formula	symmetry	functional	remark	result
triclinic Cu₂Ta₂O₇	P1̄, #2	r2SCAN+U	without scattering by spins	BTE-calculated LTC along the a axis at 300 K using r2SCAN+U 2.85 W m-1 K-1; κ_lat,b (300 K, BTE, r²SCAN+U) 1.80 W m-1 K-1; κL along c at 300 K (r2SCAN+U, phonon BTE) 1.58 W m-1 K-1; phonon thermal conductivity κph in the direction where it is highest, from the Boltzmann equation with r2SCAN+U at 300 K 3.00 W m-1 K-1; r2SCAN+U BTE mean phonon thermal conductivity at 300 K neglecting phonon-isotope scattering 2.11 W m-1 K-1
AgFeV2O7	P-1	r2SCAN+U	without scattering by spins	BTE-calculated LTC along the a axis at 300 K using r2SCAN+U 1.67 W m-1 K-1; κ_lat,b (300 K, BTE, r²SCAN+U) 1.70 W m-1 K-1; κL along c at 300 K (r2SCAN+U, phonon BTE) 1.68 W m-1 K-1; phonon thermal conductivity κph in the direction where it is highest, from the Boltzmann equation with r2SCAN+U at 300 K 1.77 W m-1 K-1; r2SCAN+U BTE mean phonon thermal conductivity at 300 K neglecting phonon-isotope scattering 1.70 W m-1 K-1
alpha-CuGaO₂	-	r2SCAN+U	-	BTE-calculated LTC along the a axis at 300 K using r2SCAN+U 23.49 W m-1 K-1; κ_lat,b (300 K, BTE, r²SCAN+U) 23.49 W m-1 K-1; κL along c at 300 K (r2SCAN+U, phonon BTE) 40.36 W m-1 K-1; phonon thermal conductivity κph in the direction where it is highest, from the Boltzmann equation with r2SCAN+U at 300 K 40.36 W m-1 K-1; phonon mean free path at 50% cumulative lattice thermal conductivity at 300 K (BTE, r2SCAN+U) 117.6 nm; r2SCAN+U BTE mean phonon thermal conductivity at 300 K neglecting phonon-isotope scattering 29.60 W m-1 K-1
monoclinic Li₃Ni₄SbO₈	C2/m, #12	r2SCAN+U	without scattering by spins	BTE-calculated LTC along the a axis at 300 K using r2SCAN+U 3.69 W m-1 K-1; κ_lat,b (300 K, BTE, r²SCAN+U) 3.78 W m-1 K-1; κL along c at 300 K (r2SCAN+U, phonon BTE) 3.24 W m-1 K-1; phonon thermal conductivity κph in the direction where it is highest, from the Boltzmann equation with r2SCAN+U at 300 K 4.72 W m-1 K-1; r2SCAN+U BTE mean phonon thermal conductivity at 300 K neglecting phonon-isotope scattering 3.88 W m-1 K-1
monoclinic Ni₂Mn₃O₈	C2/m, #12	r2SCAN+U+rVV10	without scattering by spins	BTE-calculated LTC along the a axis at 300 K using r2SCAN+U 18.69 W m-1 K-1; κ_lat,b (300 K, BTE, r²SCAN+U) 35.55 W m-1 K-1; κL along c at 300 K (r2SCAN+U, phonon BTE) 35.06 W m-1 K-1; r2SCAN+U BTE mean phonon thermal conductivity at 300 K neglecting phonon-isotope scattering 30.51 W m-1 K-1; phonon thermal conductivity κph in the direction where it is highest, from the Boltzmann equation with r2SCAN+U at 300 K 36.38 W m-1 K-1
Mg2FeNb2O8	C2/c	r2SCAN+U	without scattering by spins	BTE-calculated LTC along the a axis at 300 K using r2SCAN+U 4.03 W m-1 K-1; κ_lat,b (300 K, BTE, r²SCAN+U) 4.45 W m-1 K-1; κL along c at 300 K (r2SCAN+U, phonon BTE) 5.63 W m-1 K-1; phonon thermal conductivity κph in the direction where it is highest, from the Boltzmann equation with r2SCAN+U at 300 K 5.80 W m-1 K-1; r2SCAN+U BTE mean phonon thermal conductivity at 300 K neglecting phonon-isotope scattering 4.72 W m-1 K-1
CuTaO3	C2/m	r2SCAN+U	-	BTE-calculated LTC along the a axis at 300 K using r2SCAN+U 3.50 W m-1 K-1; κ_lat,b (300 K, BTE, r²SCAN+U) 2.38 W m-1 K-1; κL along c at 300 K (r2SCAN+U, phonon BTE) 3.45 W m-1 K-1; phonon thermal conductivity κph in the direction where it is highest, from the Boltzmann equation with r2SCAN+U at 300 K 5.10 W m-1 K-1; phonon mean free path at 50% cumulative lattice thermal conductivity at 300 K (BTE, r2SCAN+U) 45.6 nm; r2SCAN+U BTE mean phonon thermal conductivity at 300 K neglecting phonon-isotope scattering 3.10 W m-1 K-1
triclinic Ni₇(PO₄)₆	P1̄, #2	r2SCAN+U	without scattering by electrons or spins; metallic, and in good metals electrons carry most of the heat; the lattice part leaves out scattering by electrons, so may be too high	BTE-calculated LTC along the a axis at 300 K using r2SCAN+U 2.89 W m-1 K-1; κ_lat,b (300 K, BTE, r²SCAN+U) 2.45 W m-1 K-1; κL along c at 300 K (r2SCAN+U, phonon BTE) 2.29 W m-1 K-1; phonon thermal conductivity κph in the direction where it is highest, from the Boltzmann equation with r2SCAN+U at 300 K 2.90 W m-1 K-1; r2SCAN+U BTE mean phonon thermal conductivity at 300 K neglecting phonon-isotope scattering 2.48 W m-1 K-1
tetragonal FeCrTeO₆	P4₂nm, #102	r2SCAN+U	without scattering by spins	BTE-calculated LTC along the a axis at 300 K using r2SCAN+U 23.76 W m-1 K-1; κ_lat,b (300 K, BTE, r²SCAN+U) 23.76 W m-1 K-1; κL along c at 300 K (r2SCAN+U, phonon BTE) 26.92 W m-1 K-1; phonon thermal conductivity κph in the direction where it is highest, from the Boltzmann equation with r2SCAN+U at 300 K 26.92 W m-1 K-1; r2SCAN+U BTE mean phonon thermal conductivity at 300 K neglecting phonon-isotope scattering 25.30 W m-1 K-1
cubic Zn₂Ti₃O₈	-	r2SCAN+U	-	BTE-calculated LTC along the a axis at 300 K using r2SCAN+U 8.96 W m-1 K-1; κ_lat,b (300 K, BTE, r²SCAN+U) 8.96 W m-1 K-1; κL along c at 300 K (r2SCAN+U, phonon BTE) 8.96 W m-1 K-1; phonon thermal conductivity κph in the direction where it is highest, from the Boltzmann equation with r2SCAN+U at 300 K 8.96 W m-1 K-1; phonon mean free path at 50% cumulative lattice thermal conductivity at 300 K (BTE, r2SCAN+U) 154.6 nm; r2SCAN+U BTE mean phonon thermal conductivity at 300 K neglecting phonon-isotope scattering 9.01 W m-1 K-1
triclinic SrZnCr(PO₄)₂	P1̄, #2	r2SCAN+U	without scattering by spins	BTE-calculated LTC along the a axis at 300 K using r2SCAN+U 1.94 W m-1 K-1; κ_lat,b (300 K, BTE, r²SCAN+U) 1.99 W m-1 K-1; κL along c at 300 K (r2SCAN+U, phonon BTE) 1.78 W m-1 K-1; phonon thermal conductivity κph in the direction where it is highest, from the Boltzmann equation with r2SCAN+U at 300 K 2.29 W m-1 K-1; r2SCAN+U BTE mean phonon thermal conductivity at 300 K neglecting phonon-isotope scattering 1.90 W m-1 K-1
monoclinic VWO₄	C2/m, #12	r2SCAN+U	without scattering by spins	BTE-calculated LTC along the a axis at 300 K using r2SCAN+U 6.62 W m-1 K-1; κ_lat,b (300 K, BTE, r²SCAN+U) 10.22 W m-1 K-1; κL along c at 300 K (r2SCAN+U, phonon BTE) 7.46 W m-1 K-1; phonon thermal conductivity κph in the direction where it is highest, from the Boltzmann equation with r2SCAN+U at 300 K 10.22 W m-1 K-1; r2SCAN+U BTE mean phonon thermal conductivity at 300 K neglecting phonon-isotope scattering 8.13 W m-1 K-1
12R-Ba₄CeMn₃O₁₂	-	r2SCAN+U	without scattering by spins	BTE-calculated LTC along the a axis at 300 K using r2SCAN+U 2.92 W m-1 K-1; κ_lat,b (300 K, BTE, r²SCAN+U) 2.92 W m-1 K-1; κL along c at 300 K (r2SCAN+U, phonon BTE) 2.80 W m-1 K-1; phonon thermal conductivity κph in the direction where it is highest, from the Boltzmann equation with r2SCAN+U at 300 K 2.92 W m-1 K-1; r2SCAN+U BTE mean phonon thermal conductivity at 300 K neglecting phonon-isotope scattering 2.89 W m-1 K-1
tetragonal Ba₂GdCu₃O₆	P4/mmm, #123	r2SCAN+U	without scattering by spins	BTE-calculated LTC along the a axis at 300 K using r2SCAN+U 5.13 W m-1 K-1; κ_lat,b (300 K, BTE, r²SCAN+U) 5.13 W m-1 K-1; κL along c at 300 K (r2SCAN+U, phonon BTE) 2.04 W m-1 K-1; phonon thermal conductivity κph in the direction where it is highest, from the Boltzmann equation with r2SCAN+U at 300 K 5.13 W m-1 K-1; r2SCAN+U BTE mean phonon thermal conductivity at 300 K neglecting phonon-isotope scattering 4.13 W m-1 K-1
glaucochroite (CaMnSiO₄)	-	r2SCAN+U	without scattering by spins	BTE-calculated LTC along the a axis at 300 K using r2SCAN+U 3.59 W m-1 K-1; κ_lat,b (300 K, BTE, r²SCAN+U) 5.37 W m-1 K-1; κL along c at 300 K (r2SCAN+U, phonon BTE) 5.36 W m-1 K-1; phonon thermal conductivity κph in the direction where it is highest, from the Boltzmann equation with r2SCAN+U at 300 K 5.37 W m-1 K-1; r2SCAN+U BTE mean phonon thermal conductivity at 300 K neglecting phonon-isotope scattering 4.81 W m-1 K-1
CaFeO2	P-421m	r2SCAN+U	without scattering by spins	BTE-calculated LTC along the a axis at 300 K using r2SCAN+U 9.94 W m-1 K-1; κ_lat,b (300 K, BTE, r²SCAN+U) 9.94 W m-1 K-1; κL along c at 300 K (r2SCAN+U, phonon BTE) 6.17 W m-1 K-1; phonon thermal conductivity κph in the direction where it is highest, from the Boltzmann equation with r2SCAN+U at 300 K 9.94 W m-1 K-1; r2SCAN+U BTE mean phonon thermal conductivity at 300 K neglecting phonon-isotope scattering 8.74 W m-1 K-1
CuVO4	Imma	r2SCAN+U+rVV10	-	BTE-calculated LTC along the a axis at 300 K using r2SCAN+U 16.19 W m-1 K-1; κ_lat,b (300 K, BTE, r²SCAN+U) 6.70 W m-1 K-1; κL along c at 300 K (r2SCAN+U, phonon BTE) 1.38 W m-1 K-1; relative weight of four-phonon processes in the scattering of heat-conducting phonons at 300 K (r2SCAN+U Boltzmann transport) 17.4 %; phonon mean free path at 50% cumulative lattice thermal conductivity at 300 K (BTE, r2SCAN+U) 13.8 nm; r2SCAN+U BTE mean phonon thermal conductivity at 300 K neglecting phonon-isotope scattering 8.11 W m-1 K-1
β-NiC₂O₄	-	r2SCAN+U	without scattering by spins	BTE-calculated LTC along the a axis at 300 K using r2SCAN+U 13.01 W m-1 K-1; κ_lat,b (300 K, BTE, r²SCAN+U) 5.07 W m-1 K-1; κL along c at 300 K (r2SCAN+U, phonon BTE) 6.95 W m-1 K-1; phonon thermal conductivity κph in the direction where it is highest, from the Boltzmann equation with r2SCAN+U at 300 K 13.15 W m-1 K-1; r2SCAN+U BTE mean phonon thermal conductivity at 300 K neglecting phonon-isotope scattering 8.13 W m-1 K-1
monoclinic Cd₂Pd₃O₈	C2/m, #12	r2SCAN+U	-	BTE-calculated LTC along the a axis at 300 K using r2SCAN+U 9.35 W m-1 K-1; κ_lat,b (300 K, BTE, r²SCAN+U) 14.15 W m-1 K-1; κL along c at 300 K (r2SCAN+U, phonon BTE) 14.09 W m-1 K-1; phonon thermal conductivity κph in the direction where it is highest, from the Boltzmann equation with r2SCAN+U at 300 K 14.15 W m-1 K-1; phonon mean free path at 50% cumulative lattice thermal conductivity at 300 K (BTE, r2SCAN+U) 73.9 nm; r2SCAN+U BTE mean phonon thermal conductivity at 300 K neglecting phonon-isotope scattering 12.48 W m-1 K-1
monoclinic Mg₃VO₄	P2/c, #13	r2SCAN+U	without scattering by spins	BTE-calculated LTC along the a axis at 300 K using r2SCAN+U 25.06 W m-1 K-1; κ_lat,b (300 K, BTE, r²SCAN+U) 19.62 W m-1 K-1; κL along c at 300 K (r2SCAN+U, phonon BTE) 25.80 W m-1 K-1; phonon thermal conductivity κph in the direction where it is highest, from the Boltzmann equation with r2SCAN+U at 300 K 26.32 W m-1 K-1; r2SCAN+U BTE mean phonon thermal conductivity at 300 K neglecting phonon-isotope scattering 24.25 W m-1 K-1
orthorhombic BaCr₂O₄	Pmmn, #59	r2SCAN+U	without scattering by spins	BTE-calculated LTC along the a axis at 300 K using r2SCAN+U 18.46 W m-1 K-1; κ_lat,b (300 K, BTE, r²SCAN+U) 7.79 W m-1 K-1; κL along c at 300 K (r2SCAN+U, phonon BTE) 19.96 W m-1 K-1; phonon thermal conductivity κph in the direction where it is highest, from the Boltzmann equation with r2SCAN+U at 300 K 19.96 W m-1 K-1; r2SCAN+U BTE mean phonon thermal conductivity at 300 K neglecting phonon-isotope scattering 15.78 W m-1 K-1
monoclinic Li₄Ti₅O₁₂	C2/c, #15	r2SCAN+U	-	BTE-calculated LTC along the a axis at 300 K using r2SCAN+U 3.55 W m-1 K-1; κ_lat,b (300 K, BTE, r²SCAN+U) 3.27 W m-1 K-1; κL along c at 300 K (r2SCAN+U, phonon BTE) 2.52 W m-1 K-1; phonon thermal conductivity κph in the direction where it is highest, from the Boltzmann equation with r2SCAN+U at 300 K 3.63 W m-1 K-1; phonon mean free path at 50% cumulative lattice thermal conductivity at 300 K (BTE, r2SCAN+U) 14.0 nm; r2SCAN+U BTE mean phonon thermal conductivity at 300 K neglecting phonon-isotope scattering 3.15 W m-1 K-1
monoclinic RbCrV₂O₇	P2/c, #13	r2SCAN+U	without scattering by spins	BTE-calculated LTC along the a axis at 300 K using r2SCAN+U 1.51 W m-1 K-1; κ_lat,b (300 K, BTE, r²SCAN+U) 4.68 W m-1 K-1; κL along c at 300 K (r2SCAN+U, phonon BTE) 5.61 W m-1 K-1; phonon thermal conductivity κph in the direction where it is highest, from the Boltzmann equation with r2SCAN+U at 300 K 5.62 W m-1 K-1; r2SCAN+U BTE mean phonon thermal conductivity at 300 K neglecting phonon-isotope scattering 3.92 W m-1 K-1
orthorhombic BaFe₂O₄	Cmc2₁, #36	r2SCAN+U	without scattering by spins	BTE-calculated LTC along the a axis at 300 K using r2SCAN+U 2.25 W m-1 K-1; κ_lat,b (300 K, BTE, r²SCAN+U) 2.08 W m-1 K-1; κL along c at 300 K (r2SCAN+U, phonon BTE) 2.51 W m-1 K-1; phonon thermal conductivity κph in the direction where it is highest, from the Boltzmann equation with r2SCAN+U at 300 K 2.51 W m-1 K-1; r2SCAN+U BTE mean phonon thermal conductivity at 300 K neglecting phonon-isotope scattering 2.28 W m-1 K-1